{"compound": "GaAl2BP4", "space_group": "Pmm2", "system": "substitutional germanium on the boron site, 1-in-4 replacement", "method": "DFT-PBEsol", "remark": "doubtful", "substitution energy E_sub [eV]": -0.5}
{"compound": "HfSTe", "space_group": "P3m1", "system": "substitutional bismuth on the tellurium site, 1-in-9 replacement", "method": "DFT (LDA)", "remark": "doubtful: it includes the strain energy of another functional's geometry", "substitution energy E_sub [eV]": 1.3}